Computed values

When a defect pair of hafnium at the aluminum position and an aluminum vacancy in theta-Al$_{2}$O$_{3}$ (charge +1, spin 3/2, on the Al site with 4 O at a mean 1.77 Å and the Al site with 4 O at a mean 1.77 Å, about Cs symmetry, nucleus: Al with 4 O at 1.74 to 1.80 Å, 1.8 Å from the atom with the most spin, mean of 2 alike) is calculated with HSE06 (remark: the ground state is unsure; the isotropic part lacks core polarization), the smallest-magnitude principal value of the ²⁷Al hyperfine tensor is -8.24 MHz, the aluminum-27 A-tensor principal value ranked second by magnitude is -9.35 MHz and the aluminum-27 A-tensor principal value with the largest magnitude is -9.63 MHz.
When C on N's site next to Hf on Al's site in wurtzite AlN in P63mc (charge -1, spin 1/2, about Cs symmetry, nucleus: Al with 4 N at 1.85 to 1.91 Å, 5.29 Å from the atom with the most spin) is calculated with HSE06 (remark: the isotropic part lacks core polarization), the smallest-magnitude principal value of the ²⁷Al hyperfine tensor is 30.7 MHz, the aluminum-27 A-tensor principal value ranked second by magnitude is 31.1 MHz and the aluminum-27 A-tensor principal value with the largest magnitude is 35.6 MHz.